Simulation summary

* LiNi2Si (Fm-3m), r2SCAN structure: HSE06 mean Fermi velocity 8.16 ×10⁵ m/s
* rearranged amorphous SiO2 with free OH groups after adsorption of 2.8 HCl/nm², reaction HCl(g) → HCl(surface, split or whole), A = 1.45 nm² per surface cell: RPBE//r²SCAN+rVV10 (remark: not checked against measurements; a rebuilt layer, which a real surface needn't reach; its edge-sharing tetrahedra may be unusually reactive; one patch of a glass that a learned potential made) mean reaction energy (from zero up to this coverage) -0.67 eV, mean reaction energy (from 1.4 per nm² up to this coverage) -0.47 eV
* first transition state in the aqueous cleavage of the Si-N bond of Si(NH2)2-NH in the ring Si(NH2)2NH(SiH2NH)2 (a cluster model of silicon nitride) by water (helped by H3PO4), 3 further explicit waters, etchant at 1 mol/L, associative path; at this point: Si-O forms: ωB97M-V/SMD//B3LYP-D4 Si-N Wiberg bond order (bond to the leaving group) 0.79, intrinsic atomic orbital charge on the central Si 1.72 e, intrinsic atomic orbital charge on the leaving N -1.19 e, Si-O Wiberg bond order (forming bond) 0.21
* amorphous WO3 with 4.1 OH per nm² (a model of tungsten's native oxide), reaction C3H9OSi* + H* → C3H10OSi at a full inhibitor layer of (dimethylamino)trimethylsilane (bound by SiMe3(NMe2) + H* → SiC3H9* + C2H7N; 2.7 per nm²), 1.46 nm² cell: r²SCAN+rVV10 (remark: this method missed its lab check on layers' densities and losses; one patch of a glass that a learned potential made) reaction energy (to the separated products) 2.82 eV
* gas-phase DEA reaction MoOCl3 + e⁻ → MoOCl2 + Cl⁻: PBE0-D3(BJ)//ωB97X-D3(BJ) (remark: not checked against measurements) thermochemical threshold energy at 0 K -0.18 eV
* zinc-blende AlAs, V(Al), most stable geometry for each charge state: r²SCAN (remark: the spin is unsure; not checked against measurements) transition level above valence band (0/-1) 0.57 eV, pressure coefficient of the transition level's height above the valence band (0/-1) -15 meV/GPa, pressure coefficient of the transition level's depth below the conduction band (0/-1) -5 meV/GPa
* melt-quenched amorphous InGaZnO4 (quench rate 270 K/ps), O atom (of a hydroxyl; neighbours Zn at 1.97 Å (which has 5 O), In at 2.13 Å (6 O); H at 0.984 Å; 0.98 Å from the defect) at interstitial H (charge +1; as a hydroxyl; nearest metals Zn at 2.3 Å, In at 2.6 Å, Ga at 2.6 Å, Zn at 2.7 Å and In at 3.0 Å): LAK with a full core hole on r²SCAN geometries (remark: such values missed their lab check; a learned potential made the glass) shift of the onset of the O K-edge absorption (relative to the same atom without the defect) 1.51 eV, shift of the centroid of the O K-edge absorption (relative to the same atom without the defect) 1.01 eV
* initially clean (10-10) surface of AlN after 3.2 N per nm² have each been replaced by 3 F, removal of one surface atom as AlF3(g), A = 0.93 nm² per surface cell: RPBE//r²SCAN+rVV10 (remark: not checked against measurements; an upper bound) removal energy (at the easiest site found, with any ligands taken from the surface) 5.22 eV